Computed values

Crystal	System	Method	Remark	TS energy vs. gas-phase reactant [eV]
elementary step HCOOH* → HCOO* + H* on CO-covered Ru(10-15) with 8.9 preadsorbed CO per nm²	1.35 nm² of surface per periodic cell	optB88-vdW//rev-vdW-DF2	the same calculation in rev-vdW-DF2 missed its lab check on clean surfaces' barriers; the search may have missed a lower arrangement of the layer; any barrier to entering the layer is left out	-0.39